Simulation summary

According to optB88-vdW//rev-vdW-DF2, the reaction SiClN(C(CH3)(NCH3))(CH3)* → SiN(C(CH3)(NCH3))(CH3)* + Cl* on Ni/Si-terminated NiSi(111) (remark: not checked against measurements) has a reaction energy with each species adsorbed separately of -0.77 eV.
According to RPBE on rescaled r2SCAN geometries, a free-standing 0.78 nm thick (111) film of cubic Al1 Ru1 (space group Pm-3m) (9 atomic layers, both faces Al-terminated, with 6.5 F atoms/nm² adsorbed in an ordered layer on the top face) has a DOS(EF) normalised by the number of atoms in the conductor of 0.631 states/(eV atom).
At the a collision-limit estimate on CCSD(T)//PBE0-D3(BJ) level, the gas-phase reaction B(NH2)(NMe2)2 → B(NMe2)2 + NH2 (remark: not checked against measurements) shows an upper bound on log10(k∞/s⁻¹) at 200 °C of -37.2, an upper bound on log10(k∞/s⁻¹) at 300 °C of -27.4 and an upper bound on log10(k∞/s⁻¹) at 400 °C of -20.5.
According to RPBE on rescaled r2SCAN geometries, cleavage through a sheet of Nb on Cu sites in the (111) plane of cubic Cu (space group Fm-3m) (4.52 Nb per nm² or 1 per 4 primitive cells of the plane, neutral cell, cut between atomic planes 2.06 Å apart) (remark: the same calculation in r2SCAN missed its lab check) has a segregation energy per Nb atom from the bulk to the relaxed fracture surface (negative for an embrittler) of 0.20 eV and a relative change in relaxed work of separation with respect to the pure crystal of 6.0 %.
At the rev-vdW-DF2//r2SCAN+rVV10 level, the reaction [O]* + Ru(tmm)(CO)3 → [O]Ru(tmm)(CO)2* + CO (Ru(tmm)(CO)3 = tricarbonyl(trimethylenemethane)ruthenium) at a full inhibitor layer of acetic acid (bound by AcOH → C2H3O* + O* + ½ H2; 3.9 per nm²) on clean (110) facet of Mo (1.54 nm² cell) (remark: not checked against measurements; the separated products may be too high) shows a reaction energy from the separated reactants to the separated products of 1.07 eV.
At the r2SCAN+rVV10 level, HfO2 (polar orthorhombic Pca2₁) doped with Fe on 12.5% of the cation sublattice and charge-balanced by vacancies on 3.12% of O sites (stress-free, one quasi-random Hf28Fe4O62 cell, uniform polarization reversal with the polar and spacer layers swapping roles) (remark: not checked against measurements; an electronic state is unsure) shows an energy offset of the reversed-polarization state from the starting state, without dopant migration of 47.3 meV per formula unit and a spontaneous polarization Ps (half the switched charge along c) of 45.5 μC/cm2.
At the r2SCAN ΔSCF on r2SCAN+rVV10 geometries level, a Ru atom (in O3Ru; bonded to 3 O, and to Ir of the surface) of reacted RuO4 (split into O3Ru (on Ir) and O (on Ir)) on uncovered (111) face of iridium (coverage 0.98 per nm²) (remark: its lab check passed, but had no case like this; its calibration, in a metal, may not carry over; other products may be lower; less sure for a transition metal in a compound) shows a Ru 3d5/2 binding energy (referenced to the Fermi level, calibrated to one measured line) of 281.93 eV.
According to LAK on r2SCAN geometries, a Zn atom (neighbours O at 1.89, 1.92 and 2.11 Å; nearest metal Ga at 3.00 Å; 2.21 Å from the defect) at an O vacancy holding one H (charge 0; as H on metal; the missing O was bonded to 2 Ga and 1 Zn; nearest metals Ga at 1.7 Å, Ga at 2.0 Å, Zn at 2.2 Å, Ga at 3.3 Å and Ga at 3.3 Å) in amorphous In-Ga-Zn oxide (In:Ga:Zn = 1:4:1) (remark: not checked against measurements; a learned potential made the glass; it may ionize in a larger cell; the isotropic part lacks core polarization; this form is never the stable one in HSE06) has a Fermi contact term a_iso for ⁶⁷Zn of 68.1 MHz, a ⁶⁷Zn hyperfine coupling Axx (smallest-magnitude principal value) of 62.0 MHz, a principal ⁶⁷Zn HFCC (middle in magnitude) of 66.9 MHz and a principal ⁶⁷Zn HFCC (largest in magnitude) of 75.4 MHz.
At the ωB97M-V//r2SCAN+rVV10 level, H2S adsorbed on the bare a-InGaZnO4 surface (a = amorphous) (coverage 0.86 per nm², reacted: split into SH (on Zn) and H (on O), 1 S-H bond opened) (remark: not checked against measurements; one small patch, and a learned potential made the glass; other products may be lower) shows an adsorption energy with surface reaction, referenced to the gas-phase molecule (exothermic negative) of -2.07 eV.
At the r²SCAN level, interstitial K at the 90° Shockley partial in cubic Si (space group Fd-3m) (Burgers vector 1/6⟨112⟩, line along ⟨110⟩, glide plane (111), core structure: glide set, with the double-period reconstruction, one defect per 15.4 Å of line) shows a distance between potassium and its closest atom in the bulk, charge +1 of 2.59 Å and a Löwdin partial charge of K in the bulk for the +1 charge state of 0.85 e.
At the HSE06 ΔSCF on r2SCAN geometries level, B on Si's site next to a vacancy of N in beta-Si3N4 (space group P63/m) (charge +2, on the N site with 3 Si at 1.73 Å, atom: Si with 3 N at 1.66 Å, 2.4 Å from the defect) (remark: such values missed their lab check; the frozen core may make Si's shifts 10 to 20% too large) shows a Si 2p core-level shift relative to the perfect crystal of 1.83 eV.
At the GGA-PBEsol level, the Be_Al defect in L12 Al3Sc (remark: not checked against measurements) shows a relaxation volume of -5.7 Å3, a minimum dE_f/dε over defect orientations for biaxial tensile strain in the (001) plane of 51 meV/%, a (dE_f/dε_∥)_max over orientations, (001) biaxial strain, tension positive of 52 meV/% and a dE_f/dε (uniaxial stress ∥ [100], tensile ε > 0) of 21 meV/%.
According to DFT-LDA, Hf0.5Zr0.5O2 (polar orthorhombic Pca2₁) doped with Er on 6.25% of the cation sublattice and charge-balanced by vacancies on 1.56% of O sites (stress-free, one quasi-random Hf15Zr15Er2O63 cell, single domain, axis 1 the long one and 3 along the polarization as counted from fluorite) (remark: not checked against measurements) has a piezoelectric charge constant d33 of -3.0 pm/V, a piezoelectric charge constant d31 of -0.1 pm/V, a piezoelectric charge constant d32 of -2.6 pm/V, a piezoelectric charge constant d15 of -1.2 pm/V, a piezoelectric charge constant d24 of 8.5 pm/V and a piezoelectric strain coefficient d33,f of a laterally clamped film, along c of -3.96 pm/V.
According to HISS, a vacancy of O in monoclinic HfO2 (space group P21/c) (on the O site with 3 Hf neighbours at a mean 2.08 Å, net spin 0 μB at charge +2 and 1 μB at charge +1) (remark: such values missed their lab check) has a Franck–Condon relaxation energy in charge state +2 after a vertical transition from charge state +1 of 1.35 eV, a dimensionless Huang–Rhys coupling constant S for the defect relaxing in charge state +2 from its charge +1 geometry of 45, an effective phonon energy at charge +2, +2/+1 configuration coordinate of 26 meV, a Franck–Condon relaxation energy in charge state +1 after a vertical transition from charge state +2 of 1.35 eV, a dimensionless Huang–Rhys coupling constant S for the defect relaxing in charge state +1 from its charge +2 geometry of 43 and an effective phonon energy at charge +1, +2/+1 configuration coordinate of 27 meV.
At the rev-vdW-DF2 level, Ni in place of one Si atom 1.5 Å below the Si-terminated IrSi(011) surface (axes b < a < c) (remark: this method missed its lab check on pure metals) shows an E_sub (Ni replacing Si, vs. solid Si and FM solid Ni) of 2.32 eV and an energy of segregation from the corresponding site 4.5 Å deep to this site (negative if favorable) of -0.35 eV.
According to r2SCAN+rVV10//rev-vdW-DF2, CO adsorbed on the Co/Si-terminated CoSi2(110) surface (remark: the same calculation in rev-vdW-DF2 missed its lab check on binding energies) has a Gibbs adsorption energy within the harmonic approximation at 200 °C and 10 Pa of -0.69 eV, a Gibbs adsorption energy within the harmonic approximation at 300 °C and 10 Pa of -0.46 eV and a Gibbs adsorption energy within the harmonic approximation at 400 °C and 10 Pa of -0.23 eV.